Simulation summary

amorphous SiO<sub>2</sub> bearing 4.1 silicon-bound CH<sub>3</sub> groups per square nanometer, C atom (in C5H10O2; bonded to 2 O and C, and to C of the surface) of reacted tBuCOOH (turned into C6H13O2 (with CH3 from the slab, on Si)), surface concentration Γ = 0.69 nm⁻² by r2SCAN ΔSCF on r2SCAN+rVV10 geometries (remark: not checked against measurements; one small patch, and a learned potential made the glass; other products may be lower) → core-level C 1s binding-energy shift (relative to C bonded to 2 O and C in gaseous tBuCOOH) -1.81 eV, initial-state part of the C 1s shift (relative to C bonded to 2 O and C in gaseous tBuCOOH) -0.39 eV, final-state (screening) part of the C 1s shift (relative to C bonded to 2 O and C in gaseous tBuCOOH) -1.42 eV